Simulation summary

ScBiAl2O6 (space group R3), +3% biaxial strain in the (0001) plane by PBE → strain energy 23.09 meV atom⁻¹, average in-plane stress (tensile positive) 11.33 GPa
Ni3Cu (space group I4/mmm), -1.5% strain applied along the [110] axis by MEAM (force field) → strain energy 1.865 meV atom⁻¹, stress along the uniaxial loading direction (positive for tension) -3.689 GPa
BN (space group F-43m), -1.5% uniaxial strain along [111] by r2SCAN → strain energy 4.456 meV atom⁻¹, stress along the uniaxial loading direction (positive for tension) -15.72 GPa
Hf2ZrNbO8 (space group Pmm2), (001) in-plane biaxial strain of +0.75% by SevenNet-l3i5 (machine-learned potential) → strain energy 2.076 meV atom⁻¹, average in-plane stress (tensile positive) 3.877 GPa